When Ba3CaMg (Cmcm) is calculated with PET-MAD-S 1.6 (machine-learned potential) (remark: without LO-TO splitting), the highest-frequency Γ mode without LO–TO splitting is 133 1/cm.
We ran PET-OMAD-S (machine-learned potential) on ZrIrPtZn (I-4m2) (remark: without LO-TO splitting) and found that its highest-frequency Γ mode without LO–TO splitting is 224 1/cm.
We ran PET-MAD-S 1.6+D3(BJ) (machine-learned potential) on Ga3Al2SbN3As3 (#157) (remark: without LO-TO splitting) and found that its highest-frequency Γ mode without LO–TO splitting is 651 1/cm.
When Mg3BN3 (#176) is calculated with GGA-PBEsol (remark: without LO-TO splitting), the highest-frequency Γ mode without LO–TO splitting is 1010 1/cm.
We ran PET-MAD-S 1.6 (machine-learned potential) on Ta7Rh6 (#166) (remark: without LO-TO splitting) and found that its highest-frequency Γ mode without LO–TO splitting is 330 1/cm.
When Ti2Nb2C3N (#166) is calculated with GGA-PBEsol (remark: without LO-TO splitting), the highest-frequency Γ mode without LO–TO splitting is 685 1/cm.
When CsSnBi (#186) is calculated with GGA-PBEsol (remark: without LO-TO splitting), the highest-frequency Γ mode without LO–TO splitting is 145 1/cm.
We ran MACE-MPA-0 (machine-learned potential) on Ta2Mo2CN (#164) (remark: without LO-TO splitting) and found that its highest-frequency Γ mode without LO–TO splitting is 615 1/cm.
When BaZn2AsSb (#129) is calculated with PET-OMAD-S (machine-learned potential) (remark: without LO-TO splitting), the highest-frequency Γ mode without LO–TO splitting is 171 1/cm.
When TiRhCu (#107) is calculated with GGA-PBEsol (remark: without LO-TO splitting), the highest-frequency Γ mode without LO–TO splitting is 256 1/cm.
When HfW2TiO8 (#71) is calculated with PET-OMat-S (machine-learned potential) (remark: doubtful: it relaxed to a cell whose proportions differ from the given one's by over 8%; without LO-TO splitting), the highest-frequency Γ mode without LO–TO splitting is 750 1/cm.
When RaSr2F6 (#139) is calculated with PET-MAD-S 1.6+D3(BJ) (machine-learned potential) (remark: without LO-TO splitting), the highest-frequency Γ mode without LO–TO splitting is 338 1/cm.